Computed values

With r²SCAN, we obtain for NaO6VW in P-1, No. 2 a ρ of 5.07 g/cm³, a formation energy ΔEcp relative to the most competing phases of 3 meV atom⁻¹ and a cohesive energy of the solid of 5.83 eV atom⁻¹.
With r2SCAN+U, we obtain for iron triiodide in R-3c, No. 167 a ρ of 5.27 g/cm³ and a formation energy ΔEcp relative to the most competing phases of 136 meV atom⁻¹.
With r²SCAN, we obtain for LuMnO3 in Pnma a ρ of 8.44 g/cm³, a formation energy ΔEcp relative to the most competing phases of 33 meV atom⁻¹ and a cohesive energy of the solid of 6.21 eV atom⁻¹.
Calculations on orthorhombic perovskite potassium calcium trifluoride with GGA-PBE yield a ρ of 2.62 g/cm³, a formation energy ΔEcp relative to the most competing phases of -18 meV atom⁻¹ and a cohesive energy of the solid of 4.71 eV atom⁻¹. When KCaF3 (Pnma) is measured, the density is 2.67 g/cm³ (single crystal, laser host, lightly Yb-doped).
Calculations on NPaS in P4/nmm, No. 129 (no spin) with r2SCAN+rVV10 yield a ρ of 9.45 g/cm³ and a cohesive energy of the solid of 7.08 eV atom⁻¹.
With r2SCAN+rVV10, we obtain for ordered Cs0.5Rb0.5SnI3 in P63/mmc, No. 194 a ρ of 4.40 g/cm³, a formation energy ΔEcp relative to the most competing phases of 52 meV atom⁻¹ and a cohesive energy of the solid of 2.72 eV atom⁻¹.
With r2SCAN+U, we obtain for CoF9V in P1, No. 1 a ρ of 3.36 g/cm³ and a formation energy ΔEcp relative to the most competing phases of 44 meV atom⁻¹.
Calculations on rubidium iodate in R3m, No. 160 with r²SCAN yield a ρ of 4.62 g/cm³ and a cohesive energy of the solid of 3.11 eV atom⁻¹. In experiments on RbIO3 (R3m), the density is 4.471 g/cm³ (305 K).
With r2SCAN+rVV10, we obtain for Li2MgI4 in I-42m a ρ of 3.65 g/cm³, a formation energy ΔEcp relative to the most competing phases of 33 meV atom⁻¹ and a cohesive energy of the solid of 2.83 eV atom⁻¹.
Calculations on Ba2PuNbO6 in C2/m with r²SCAN yield a ρ of 7.49 g/cm³, a formation energy ΔEcp relative to the most competing phases of -21 meV atom⁻¹ and a cohesive energy of the solid of 6.33 eV atom⁻¹.
Calculations on BaMoO3 in P4/mmm with r2SCAN+U yield a ρ of 6.86 g/cm³ and a formation energy ΔEcp relative to the most competing phases of -55 meV atom⁻¹. In experiments on BaMoO3 (perovskite type, Pm-3m), the density is 7.079 g/cm³ (X-ray cell volume).
Calculations on K2O12Sr2W3 in P1, No. 1 with r²SCAN yield a ρ of 4.83 g/cm³ and a cohesive energy of the solid of 5.94 eV atom⁻¹.
With r2SCAN+U, we obtain for AsCo2O5 in C2/c, No. 15 a ρ of 4.97 g/cm³ and a DOS at the Fermi level of 0.016 per eV per atom.
Calculations on BiCl4O4Sc3 in P4mm, No. 99 with r2SCAN+rVV10 yield a ρ of 4.56 g/cm³ and a cohesive energy of the solid of 5.43 eV atom⁻¹.
With r²SCAN, we obtain for CuMgMn3O12Ti3 in P1, No. 1 a ρ of 4.76 g/cm³, a formation energy ΔEcp relative to the most competing phases of 49 meV atom⁻¹, a cohesive energy of the solid of 5.76 eV atom⁻¹ and a DOS at the Fermi level of 0.22 per eV per atom.
With r2SCAN+rVV10, we obtain for F3HgPb in I4/mmm, No. 139 a ρ of 9.32 g/cm³, a formation energy ΔEcp relative to the most competing phases of 52 meV atom⁻¹ and a cohesive energy of the solid of 3.35 eV atom⁻¹.
With r²SCAN, we obtain for AlGdPd in P-62m, No. 189 a ρ of 7.97 g/cm³, a formation energy ΔEcp relative to the most competing phases of 8 meV atom⁻¹, a cohesive energy of the solid of 4.76 eV atom⁻¹ and a DOS at the Fermi level of 0.55 per eV per atom.
With r²SCAN, we obtain for LuNaO2 in R-3m, No. 166 a ρ of 7.28 g/cm³ and a formation energy ΔEcp relative to the most competing phases of -141 meV atom⁻¹.
Calculations on Co2O8Sr3 in R-3m, No. 166 with r²SCAN yield a ρ of 4.82 g/cm³, a formation energy ΔEcp relative to the most competing phases of 101 meV atom⁻¹ and a cohesive energy of the solid of 4.84 eV atom⁻¹.
With r²SCAN, we obtain for O7ThV2 in P63/mmc, No. 194 a ρ of 3.22 g/cm³, a formation energy ΔEcp relative to the most competing phases of 20 meV atom⁻¹ and a cohesive energy of the solid of 6.53 eV atom⁻¹. In experiments on O7ThV2 (β, Pnnm), the density is 5.15 g/cm³.
With r²SCAN, we obtain for LiO4RhTi in Pmc21, No. 26 (no spin) a ρ of 5.10 g/cm³ and a cohesive energy of the solid of 5.51 eV atom⁻¹. In the lab, LiO4RhTi (spinel, Fd-3m) shows a density of 4.94 g/cm³ (X-ray).
With r2SCAN+rVV10, we obtain for Co2Cs3Fe2O8 in P-4, No. 81 a ρ of 4.47 g/cm³ and a cohesive energy of the solid of 4.61 eV atom⁻¹.
Calculations on CsMoSe2 in Immm, No. 71 with r²SCAN yield a ρ of 4.74 g/cm³, a formation energy ΔEcp relative to the most competing phases of 156 meV atom⁻¹, a cohesive energy of the solid of 3.68 eV atom⁻¹ and a DOS at the Fermi level of 0.38 per eV per atom.
Calculations on BiNa3S4Zn in R3m, No. 160 with r²SCAN yield a ρ of 3.96 g/cm³, a formation energy ΔEcp relative to the most competing phases of 80 meV atom⁻¹ and a cohesive energy of the solid of 3.06 eV atom⁻¹.